| compound | symmetry | case | theory | remark | result |
|---|---|---|---|---|---|
| H-terminated Si(110) (apart from the reaction site) | - | band of the bend of SiH bonded to three Si (4 modes per cell) at the reacting site after the step SiH3Cl(g) → SiH3* + Cl* (at two bonded surface atoms (bare Si and bare Si)), 1.3 nm² supercell | r²SCAN+rVV10 | the product may have lower forms | harmonic band position averaged over modes with intensities as weights 639 cm⁻¹; harmonic wavenumber after deuteration (H → D) 468 cm⁻¹ |
| m-HfO₂ | - | nearest-neighbor Cuᵢ–Si_Hf pair, charge +3, C1 symmetry, local vibrational mode: the only one, mainly a stretch of O-Si | r²SCAN | its lab check passed, but had no case like this; may lie within the host's longitudinal optical band | harm. freq. 862 cm⁻¹; harmonic frequency with the defect's ²⁸Si replaced by ³⁰Si 855 cm⁻¹; harmonic wavenumber after ¹⁶O → ¹⁸O isotopic substitution of one oxygen atom 1.66 Å from the defect's silicon 833 cm⁻¹ |
| quartz (SiO₂) | #154 | nearest-neighbor S_O–B_Si pair, charge +2, C1 symmetry, local vibrational mode: the 2nd highest of 2, mainly a stretch of O-B | RPBE at r²SCAN's lattice | its lab check passed, but had no case like this; may lie within the host's longitudinal optical band | harm. freq. 1240 cm⁻¹ |
| α-Al₂O₃ | - | nearest-neighbor Hᵢ–Vac_Al pair, charge -2, C1 symmetry, local vibrational mode: the 2nd highest of 3, a bend or wag of H across its bond to O | HSE06 at r²SCAN's lattice | - | harm. freq. 1068 cm⁻¹ |